## Mg-doped tetragonal (P42/nmc) Hf0.75Zr0.25O2 with Mg on 3.12% of cation sites and compensating vacancies on 1.56% of O sites, relaxed lattice parameters and positions (zero stress), one Hf23Zr8MgO63 SQS, no configurational averaging
r2SCAN+rVV10 results
density: 9.222 g/cm³
effective polar phonon frequency: 165 cm-1

## [WF4(OH)(H2O)]- in aqueous media, triplet state, octahedral geometry
B3LYP-D4/C-PCM with no outer waters results
shortest bond length from W to F: 1.975 Å
longest bond length from W to F: 2.011 Å
bond length from W to hydroxide: 1.959 Å
bond length from W to water: 2.200 Å